First-principles data

r2SCAN gives Cu2Au7 (space group P-31m, no. 162) a DOS(EF) (with SOC) of 0.29 per eV per atom.

r2SCAN gives ordered Ta0.5Nb0.5Ir (space group P4/mmm, no. 123) a DOS(EF) (with SOC) of 0.74 per eV per atom and an atomization energy per atom with SOC of 7.28 eV/atom.

r2SCAN+rVV10 predicts that LaAu3Te3 (space group R-3, no. 148) has a DOS(EF) (with SOC) of 0.02 per eV per atom.

r2SCAN predicts that Bi5Rh2O12 (space group C2/m, no. 12) has a DOS(EF) (with SOC) of 0.27 per eV per atom.

r2SCAN+rVV10 predicts that K3Sb2 (space group C2/c, no. 15) has a DOS(EF) (with SOC) of 0.75 per eV per atom.

r2SCAN predicts that CaBe2Ge2-type SrPd2Sb2 has a DOS(EF) (with SOC) of 0.41 per eV per atom.

r2SCAN gives Mg2PtZn (space group Pmmn) a DOS(EF) (with SOC) of 0.35 per eV per atom and an atomization energy per atom with SOC of 3.05 eV/atom.

r2SCAN gives TaNb14Al (space group P4/mmm) a DOS(EF) (with SOC) of 1.20 per eV per atom and an atomization energy per atom with SOC of 6.30 eV/atom.